Q: What does HSE give for an atomically thin sheet of BiSbTe2Se (remark: doubtful: it includes the strain energy of another functional's geometry)?
A: The mixing energy relative to isostructural BiSbTe3 and BiSbSe3 sheets is 14.56 meV atom⁻¹.